| Compound | Symmetry | Theory | Mean atomic volume [Å³/atom] |
|---|---|---|---|
| tetragonal BaAgSeF | P4/nmm | r2SCAN | 22.5 |
| tetragonal NaBaNb2O6 | P4/mmm | r2SCAN | 13.1 |